Simulation summary

## wurtzite-structure GaN containing 37.5 at.% zinc and 12.5 at.% molybdenum relative to total cations, stress-free, Ga₂₄Zn₁₈Mo₆N₄₈ SQS supercell, one configuration, monodomain
HSE06 hybrid DFT results
remark: not checked against measurements; only r2SCAN+rVV10 found the lowest electronic state
piezoelectric constant e33: 0.50 C/m2
piezoelectric constant e31: -0.19 C/m2
piezoelectric constant e15: -0.10 C/m2
e31,f: -0.37 C/m2

## wurtzite-structure GaN containing 8.33 at.% lithium and 16.7 at.% zirconium relative to total cations, stress-free, Ga₃₆Zr₈Li₄N₄₈ SQS supercell, one configuration, monodomain
DFT-LDA results
remark: not checked against measurements
piezoelectric constant e33: 1.94 C/m2
piezoelectric constant e31: -0.46 C/m2
piezoelectric constant e15: -0.34 C/m2
e31,f: -1.32 C/m2